Simulation summary

rev-vdW-DF2 run on GeSb2STe3 (R3m, #160) finished: lattice constant a = 4.180 Å, lattice constant c = 40.27 Å, density = 5.978 g/cm³, mean distance to the nearest neighbour = 2.896 Å, mean spacing of the layers = 13.42 Å
MACE-MPA-0 (machine-learned potential) run on HfZr2SnS8 (C2/m, #12), Va_Zr×, 24 atoms per supercell, pure elements as reference finished: defect formation energy = 6.28 eV